{"compound": "freestanding MoS2 monolayer with adsorbed F2", "system": "0.72 intact molecules per nm²", "method": "r2SCAN+rVV10", "remark": "at best metastable, as a reacted form is lower in r2SCAN+rVV10", "deformation energy of the surface [eV]": 0.00, "deformation energy of the adsorbate [eV]": 0.00, "interaction energy of the deformed adsorbate and surface [eV]": -0.12, "nonlocal dispersion term of the adsorption energy [eV]": -0.08, "zero-point energy change on adsorption [eV]": 0.01, "highest harmonic wavenumber of the adsorbate [cm-1]": 999}
{"compound": "SnF2Cl2⁺ → SnF2Cl⁺ + Cl (gas phase)", "method": "ωB97M-V//ωB97X-D3(BJ)", "remark": "not checked against measurements", "dissociation energy at 0 K [eV]": 1.12}
{"compound": "Si-terminated bare CoSi2(111) surface (outermost trilayer Si-Co-Si)", "system": "surface Co atom (bonded to 7 Si, and to B of the adsorbate; 0.4 Å below the adsorbate-free surface's top heavy atom) beside reacted BF3 (split into BF2 (on Co) and F (on Si)), coverage = 0.91/nm2", "method": "RPBE ΔSCF on r2SCAN+rVV10 geometries", "remark": "its lab check passed, but had no case like this; other products may be lower", "core-level Co 2p3/2 binding-energy shift (relative to the substrate's own line) [eV]": 0.03}
{"compound": "elementary step MoF2* → MoF* + F* on C-covered Mo(110) with 10.7 preadsorbed C atoms per nm²", "system": "1.12 nm² surface supercell", "method": "RPBE//rev-vdW-DF2", "remark": "the surface itself rearranges; the layer rearranges into a lower form than its reference; the layer has a lower arrangement that the search missed; the layer rearranges into a higher form than its reference, and a lower one may exist; may include a further rebuilding of the surface; the saddle is mainly another motion than the bond's breaking", "reverse activation barrier from the separately adsorbed products [eV]": 0.22}
{"compound": "Si(100)-2×1 fully covered by H–Si–Si–OH dimers with the same orientation along the row", "system": "reaction O-H* + HfCl4 → O-HfCl3* + HCl, 10 Pa gas pressure, 1.18 nm² cell", "method": "transition-state theory on r2SCAN+rVV10", "remark": "this method missed its lab check on sticking probabilities", "log10 of the net rate per site in s⁻¹, ignoring competing reactions (150 °C)": 4.1, "log10 of the net rate per site in s⁻¹, ignoring competing reactions (250 °C)": 4.0, "log10 of the net rate per site in s⁻¹, ignoring competing reactions (350 °C)": 3.5, "log10 of the net rate per site in s⁻¹, ignoring competing reactions (450 °C)": 2.9}
{"compound": "T-phase (P42/nmc) HfO2 (100) film with 8 layers of metal ions and vacuum on both sides", "system": "hkl for a 3.6 × 3.6 × 5.2 Å cell, adsorbate-free, in-plane cell optimized, areas quoted as cleaved", "method": "one-shot HSE06 on r2SCAN+rVV10 orbitals and geometries", "remark": "not checked against measurements; the film left that phase as it relaxed, and what it became depends on the search; the k-mesh can miss a band edge", "ionisation energy (mean of both faces) [eV]": 7.62, "electron affinity (mean of both faces) [eV]": 1.72, "calculated band gap (counting any surface states) [eV]": 5.90}
{"compound": "reaction SiN* → N* + Si* on Si-terminated MnP-type RhSi(011) (axes b < a < c)", "method": "rev-vdW-DF2", "remark": "not checked against measurements", "reaction energy (each species adsorbed separately) [eV]": 0.80}
{"compound": "unpassivated Cu2O(111) surface", "system": "ligand transfer O* + SO2Cl2 → O-SO2Cl* + Cl*, which hands Cl to a top Cu atom (originally bonded to 1 O), surface unit cell of 1.24 nm²", "method": "rev-vdW-DF2//r2SCAN+rVV10", "remark": "not checked against measurements", "reaction energy (from the separated reactants to the product) [eV]": -2.41}
{"compound": "free-standing monolayer WSi2N4", "method": "r2SCAN+rVV10 + SOC", "remark": "such values missed their lab check", "valence band maximum relative to the vacuum level [eV]": -5.22}
{"compound": "bare Cu(111)", "system": "reaction AlMe2(OiPr) → AlMe(OiPr)* + Me* (AlMe2(OiPr) = isopropoxodimethylaluminium) at a full inhibitor layer of acetic acid (bound by AcOH → C2H3O2* + ½ H2; 6.7 per nm²), 1.48 nm² cell, gas at 10 Pa", "method": "transition-state theory on optB88-vdW//r2SCAN+rVV10", "remark": "not checked against measurements; a higher saddle may lie on the way; an unconfirmed saddle; the inhibitors move aside, over an unknown barrier; with estimated vibrations", "log10 of the rate constant of the reaction from the adsorbed state in s⁻¹ (250 °C)": 1.3}
{"compound": "Ru substituting for Al at the Σ3 (111)[1-10] symmetric tilt grain boundary in CsCl-type RuAl", "system": "one antisite atom per 0.62 nm²", "method": "r²SCAN", "remark": "not checked against measurements; the fracture surfaces are metastable", "Rice-Wang change in the work of separation per antisite atom (negative if embrittling) (antisite atom at its most stable site on either fracture surface) [eV]": -0.02, "change in the work of separation per area (antisite atom at its most stable site on either fracture surface) [J/m²]": -0.01, "free-surface segregation energy from a substitutional site in bulk RuAl (negative if bound) (antisite atom at its most stable site on either fracture surface) [eV]": -0.36}
{"compound": "polar orthorhombic (Pca21) ZrO2 with Te on 6.25% of the cation sites", "system": "fully relaxed (zero stress), one Zr30Te2O64 SQS realization, single ferroelectric domain, Voigt axes 1 ∥ long lattice vector and 3 ∥ P counted from fluorite", "method": "HSE06", "remark": "not checked against measurements", "piezoelectric constant d33 [pm/V]": -0.8, "piezoelectric constant d31 [pm/V]": -4.8, "piezoelectric constant d32 [pm/V]": -2.0, "piezoelectric constant d15 [pm/V]": -4.0, "piezoelectric constant d24 [pm/V]": 7.1, "piezoelectric constant d33,f of a clamped film (along c) [pm/V]": -2.66}
{"compound": "gas-phase dissociative electron attachment e⁻ + HfCl4(thf) → HfCl3(thf)⁻ + Cl", "system": "thf: tetrahydrofuran", "method": "r2SCAN-D4//ωB97X-D3(BJ)", "remark": "not checked against measurements", "thermochemical threshold energy at 0 K [eV]": 4.63}
{"compound": "the gas-phase reaction As(OtBu)3 → As(OH)(OtBu)2 + Me2C=CH2", "method": "CCSD(T)//PBE0-D3(BJ)", "remark": "not checked against measurements", "reaction enthalpy at 298 K [kJ/mol]": 57.1}
{"compound": "gas-phase reaction Si(CH3)3(N(CH3)2) + SiF(OSiH3)3 → SiF(CH3)3 + Si(OSiH3)3(N(CH3)2)", "system": "second reactant: a molecular model of a fluoride; surface modeled: silica", "method": "ωB97M-V//ωB97X-D3(BJ)", "Eckart tunneling factor at the highest transition state (100 °C)": 1, "Eckart tunneling factor at the highest transition state (200 °C)": 1, "Eckart tunneling factor at the highest transition state (300 °C)": 1, "Eckart tunneling factor at the highest transition state (400 °C)": 1}
{"compound": "gaseous InMe2(NHMe)", "system": "name: dimethyl(methylamido)indium", "method": "r2SCAN-D4//ωB97X-D3(BJ)", "remark": "not checked against measurements", "vertical ionization energy [eV]": 7.79, "adiabatic ionization energy [eV]": 7.16, "adiabatic electron affinity [eV]": 0.34, "anion vertical detachment energy [eV]": 0.98}
{"compound": "bare, unpassivated (110) NiAl", "system": "surface Ni atom (bonded to H, 6 Al and 4 Ni; level with the adsorbate-free surface's top heavy atom) beside intact adsorbed SiHMe3, coverage = 1.08/nm2", "method": "r2SCAN+rVV10", "bond length Ni-H [Å]": 1.66, "shortest bond length Ni-Al [Å]": 2.47, "longest bond length Ni-Al [Å]": 2.51, "shortest bond length Ni-Ni [Å]": 2.87, "longest bond length Ni-Ni [Å]": 2.90}
{"compound": "Ir growth on Ir(111) by thermal ALD with (EtCp)Ir(chd)–CH3CH2I–H2 cycles", "system": "doses: 10 Pa for 2 s then 100 Pa for 10 s then 100 Pa for 10 s, with 5 s purges, chd: 1,3-cyclohexadiene", "method": "a mean-field microkinetic model on r2SCAN+rVV10//rev-vdW-DF2 (worse than guessing on published processes)", "remark": "this model missed its lab check; the model has no sink for the precursor's carbon, so any that stays limits growth; self-limited growth", "net Ir growth per cycle (400 °C) [atoms/nm²]": 1.2}
{"compound": "substrate-free Hf0.5Zr0.5O2 film 6 cation layers thick, cut parallel to the (010) plane of the monoclinic P21/c crystal", "system": "alternating Hf and Zr planes, bare surfaces", "method": "r2SCAN+rVV10", "remark": "not checked against measurements", "surface stress along the cell's 5.11 Å edge (positive if tensile) [N/m]": 0.84, "surface stress perpendicular to the cell's 5.11 Å edge (positive if tensile) [N/m]": 4.82, "magnitude of the shear surface stress along the cell's 5.11 Å edge [N/m]": 0.38}
{"compound": "Al(CH3)2Cl/GaSb(110) (clean surface)", "system": "0.63 intact molecules per nm²", "method": "rev-vdW-DF2//r2SCAN+rVV10", "remark": "the same calculation in r2SCAN+rVV10 missed its lab check", "adsorption energy (against half a free [AlMe2Cl]2 molecule) [eV]": -0.53}
{"compound": "unsaturated bond on a Si atom bonded to three C atoms, close to the interface of SiO2 on the polar faces of 4H-SiC, model 3", "system": "0.7 Å from the SiO2/4H-SiC(0001) Si-face interface (interface 1), on the 4H-SiC side", "method": "HISS", "remark": "one site in one model; the same calculation in HSE06 failed its lab check", "transition level above valence band of 4H-SiC (+1/0) [eV]": 1.82, "transition level above valence band of 4H-SiC (0/-1) [eV]": 3.31}
{"compound": "free pair of neutral helium and ruthenium atoms", "system": "lowest potential curve found, separated-atom asymptote set to zero", "method": "scalar-relativistic ωB97M-V", "remark": "not checked against measurements", "interaction energy (1.3 Å apart) [eV]": 3.333, "interaction energy (1.4 Å apart) [eV]": 2.031, "interaction energy (1.5 Å apart) [eV]": 1.295, "interaction energy (1.6 Å apart) [eV]": 0.898, "interaction energy (1.8 Å apart) [eV]": 0.672, "interaction energy (2 Å apart) [eV]": 0.427}
{"compound": "wurtzite aluminum nitride", "system": "carbon incorporated on the aluminum sublattice, charge state -2, total spin 1/2, point group approx. Cs", "method": "HSE06", "remark": "this charge is never the stable one", "net spin on all the Al atoms [electrons]": 0.09, "net spin on all the C atoms [electrons]": 0.70, "net spin on all the N atoms [electrons]": 0.21}
{"compound": "W (110), bare", "system": "tricarbonyl(cycloheptatriene)molybdenum adsorbed, 1.13 nm² surface unit cell", "method": "transition-state theory on optB88-vdW//r2SCAN+rVV10", "remark": "not checked against measurements; the adsorbed molecule has a nearly broken bond", "Arrhenius activation energy of molecular desorption (250 °C) [eV]": 5.44, "log10 of the rate constant of molecular desorption in s⁻¹ (150 °C)": -43.4, "log10 of the rate constant of molecular desorption in s⁻¹ (250 °C)": -31.0, "log10 of the rate constant of molecular desorption in s⁻¹ (350 °C)": -22.6, "log10 of the rate constant of molecular desorption in s⁻¹ (450 °C)": -16.6}
{"compound": "a single Mo adatom on Co(0001) under 3% of biaxial tension", "method": "RPBE", "remark": "not checked against measurements; functionals disagree on its spin", "hopping diffusion barrier in the easiest direction [eV]": 0.319}
{"compound": "amorphous ZrO2", "system": "reaction Zr-O + HCl → Zr-Cl + H-O of one molecule with one Zr-O bond, at one 2.18 Å bond picked as typical, with the attacked Zr bonded to 7 O, and the leaving O to 3 Zr at angles of 102° and 103° to the bond, in the product", "method": "r2SCAN+rVV10", "remark": "a learned potential made the glass; other bonds change too; the molecule splits at another bond first; the attacked bond doesn't fully break", "distance from the attacked Zr to the leaving O [Å]": 2.32, "distance from the attacked Zr to the molecule's Cl [Å]": 2.97, "distance from the molecule's Cl to the transferred H [Å]": 4.17, "distance from the leaving O to the transferred H [Å]": 0.97}
{"compound": "ZnSe", "space_group": "F-43m", "system": "antiphase boundary on (110), after sliding sideways from the ideal structure, under 3% compressive strain along the plane's normal, counting the work against that constant stress, repeated every 30 Å", "method": "TASK on r2SCAN geometries", "remark": "not checked against measurements", "calculated band gap without the fault [eV]": 2.922}
{"compound": "one helium atom on suspended monolayer 1H-MoS2 with a single top-side sulfur vacancy", "method": "transition-state theory on rev-vdW-DF2 on r2SCAN+rVV10 geometries", "remark": "not checked against measurements; rough, by a factor of ten or more; no tunnelling", "log10 of the rate of crossing the barrier through the sheet in s⁻¹ (per opening, from the gas at 1 bar, 25 °C)": -80.7, "log10 of the rate of crossing the barrier through the sheet in s⁻¹ (per opening, from the gas at 1 bar, 400 °C)": -32.0}
{"compound": "Sn-substituted ZrO2 with the tetragonal P42/nmc structure and an Sn cation fraction of 25%", "system": "cell and ions relaxed to zero stress, single Zr24Sn8O64 SQS cell", "method": "PBEsol", "remark": "not checked against measurements; the tetragonal cell is distorted, and is tetragonal only on average", "mean optical permittivity": 5.38}
{"compound": "gaseous VOCl", "system": "name: chlorooxovanadium", "method": "CCSD(T)//ωB97X-D3(BJ)", "remark": "not checked against measurements", "vertical ionization energy [eV]": 9.20, "adiabatic ionization energy [eV]": 8.66, "vertical electron affinity [eV]": 1.60, "adiabatic electron affinity [eV]": 1.75, "anion vertical detachment energy [eV]": 1.81}
{"compound": "the gas-phase dissociative ionization e⁻ + TaO(OMe) → TaO + OCH3⁺ (rearranged) + 2 e⁻", "method": "ωB97M-V//ωB97X-D3(BJ)", "remark": "not checked against measurements; spin-contaminated", "thermochemical threshold energy at 0 K [eV]": 11.72}
{"compound": "wurtzite GaN", "space_group": "P63mc", "system": "P on N's site next to a vacancy of N, charge 0, spin 1/2, about Cs symmetry, nucleus: Ga with 2 N at 1.96 Å, 1 P at 2.26 Å and 1 Ga at 2.65 Å, 3.15 Å from the atom with the most spin", "method": "HSE06", "remark": "the isotropic part lacks core polarization", "isotropic ⁶⁹Ga hyperfine coupling a [MHz]": 989, "axial ⁶⁹Ga hyperfine coupling b (A∥ = a + 2b) [MHz]": 33.5}